First-principles data

According to DFT (PBEsol), the Σ11 (113)[1-10] symmetric tilt grain boundary in L12 Al3Sc (remark: not checked against measurements) has a W_sep of 2.74 J/m².
At the RPBE level, the (11-22)[1-100] symmetric tilt grain boundary in AlB2-type TiB2 (remark: not checked against measurements) shows a W_sep of 4.00 J/m².
At the r2SCAN meta-GGA level, the Σ11 (110) twist grain boundary in fcc Cu (remark: not checked against measurements) shows a W_sep of 2.87 J/m².
According to DFT (PBEsol), the Σ9 (221)[1-10] symmetric tilt grain boundary in bcc Fe (remark: not checked against measurements; the boundary has opposed moments; the cleaved cell has opposed moments) has a W_sep of 4.57 J/m².
At the r2SCAN meta-GGA level, a (001) twinning interface in monoclinic HfO2 (remark: not checked against measurements; may depend on the cell's size) shows a W_sep of 2.94 J/m².
At the HSE06 hybrid DFT level, the Σ17 STGB with boundary plane (334) and tilt axis [1-10] in cubic rock-salt MgO (remark: not checked against measurements) shows a W_sep of 2.82 J/m².
According to r2SCAN meta-GGA, the Σ3 (55-1)/(117)[1-10] asymmetric tilt grain boundary in fluorite CoSi2 (remark: not checked against measurements; may include another fault beside the boundary; a lower structure may exist; may depend on the cell's size) has a W_sep of 3.28 J/m².
According to HSE06 hybrid DFT, the Σ35 (513)[11-2] symmetric tilt grain boundary in diamond-cubic Si (remark: not checked against measurements) has a W_sep of 3.00 J/m².
According to DFT (PBEsol), the Σ9 (110) twist grain boundary in bcc Ta (remark: not checked against measurements; the cut leaves faces that lie above the crystal's plain ones) has a W_sep of 4.91 J/m².
At the DFT (PBEsol) level, a Σ19 symmetric tilt boundary with boundary plane (331) and tilt axis [1-10] in CsCl-type IrAl (remark: not checked against measurements) shows a W_sep of 3.20 J/m².
According to RPBE, the Σ21 (4-21)[11-2] symmetric tilt grain boundary in fcc Ir (remark: not checked against measurements) has a W_sep of 3.78 J/m².
According to RPBE, the W(110)/Cu(111) (bcc/fcc) contact with an interlayer of 7 F atoms per nm² (bottom-up sequence, lattice matching 14:18 (surface cells), largest strain 1.3%, in-plane rotation of close-packed rows 6° per successive crystal) (remark: the same calculation in r2SCAN missed its lab check; an idealized interface; the parted faces rebuild; a lower structure may exist) has a W_sep (weakest cleavage plane) of 1.11 J/m².
According to RPBE, the (30-32) twin interface in MoP (WC type) (remark: not checked against measurements) has a W_sep of 2.24 J/m².
According to DFT (PBEsol), the Σ93 (825)[11-2] symmetric tilt grain boundary in fcc Al (remark: not checked against measurements) has a W_sep of 1.81 J/m².
According to DFT (PBEsol), the (111)[1-10] STGB in rutile SnO2 (remark: not checked against measurements) has a W_sep of 2.81 J/m².
According to RPBE, the Σ5 (430)/(100)[001] asymmetric tilt grain boundary in bcc W (remark: not checked against measurements) has a W_sep of 4.59 J/m².
According to DFT (PBEsol), the hcp Ru(0001) / 7 Cl atoms per nm² / hcp Ru(0001) junction (listed from the bottom up, close-packed rows parallel) (remark: the same calculation in r2SCAN missed its lab check; an idealized interface) has a W_sep (weakest cleavage plane) of 1.75 J/m².
At the DFT (PBEsol) level, the Σ61 (11 1 0)[001] symmetric tilt grain boundary in bcc Mo (remark: not checked against measurements; may depend on the cell's size) shows a W_sep of 5.84 J/m².
At the RPBE level, Σ3 (55-7)/(-1-13)[1-10] asymmetric tilt grain boundary in fcc Au (remark: not checked against measurements; a lower structure may exist; may depend on the cell's size) shows a W_sep of 0.91 J/m².
According to DFT (PBEsol), the Σ27 (115)[1-10] symmetric tilt grain boundary in rock-salt TiN (remark: not checked against measurements) has a W_sep of 1.94 J/m².
At the r2SCAN meta-GGA level, the Σ21 (4-21)[11-2] symmetric tilt grain boundary in CsCl-type RuAl (remark: not checked against measurements) shows a W_sep of 3.71 J/m².
At the r2SCAN meta-GGA level, the (22-41) twin boundary in WC-type WC (remark: not checked against measurements) shows a W_sep of 4.48 J/m².
At the RPBE level, the (32-54) twin interface in TaN (WC type) (remark: not checked against measurements) shows a W_sep of 2.77 J/m².
According to RPBE, the bcc Mo(110) / 14.2 O atoms per nm² / bcc W(110) junction (listed bottom to top, strain ≤ 0.3%, close-packed rows parallel) (remark: the same calculation in r2SCAN missed its lab check; an idealized interface) has a W_sep (weakest cleavage plane) of 0.90 J/m².
According to DFT (PBEsol), the Σ17 STGB with boundary plane (223) and tilt axis [1-10] in cubic rock-salt TiC (remark: not checked against measurements; a lower structure may exist) has a W_sep of 5.69 J/m².
According to DFT (PBEsol), fcc-Rh(111)/O/fcc-Rh(111) with an interfacial O areal density of 7.1 nm⁻² (stack order bottom → top, close-packed atomic rows parallel, both electrodes aligned) (remark: the same calculation in r2SCAN missed its lab check; an idealized interface; a lower structure may exist) has a W_sep (weakest cleavage plane) of 2.63 J/m².
At the r2SCAN meta-GGA level, the RhAl(110)/F/RhAl(110) sandwich (CsCl-type RhAl, 8 F atoms per nm²) (stacking from bottom to top, close-packed rows parallel) (remark: this method missed its lab check; an idealized interface; the parted faces rebuild; a lower structure may exist) shows a W_sep (weakest cleavage plane) of 1.60 J/m².
At the DFT (PBEsol) level, the Σ3 (110) twist grain boundary in CsCl-type NiAl (remark: not checked against measurements) shows a W_sep of 3.11 J/m².
According to r2SCAN meta-GGA, the symmetric [010] tilt grain boundary on the (201) plane in beta-tin (remark: not checked against measurements; r2SCAN puts another bulk phase lower; a lower structure may exist; the work of separation may be too high; the cut leaves faces that lie above the crystal's plain ones; may depend on the cell's size; the boundary is a wide layer) has a W_sep of 0.89 J/m².
At the RPBE level, the Σ7 (321)[-111] symmetric tilt grain boundary in fcc Ag (remark: not checked against measurements) shows a W_sep of 0.93 J/m².
At the r2SCAN meta-GGA level, the (122) twin in C54 TiSi2 (axes labelled shortest to longest as a, b, c) (remark: not checked against measurements) shows a W_sep of 2.63 J/m².
According to DFT (PBEsol), the Sigma 17 (530)[001] symmetric tilt CSL boundary in niobium (BCC) (remark: not checked against measurements; may depend on the cell's size) has a W_sep of 3.84 J/m².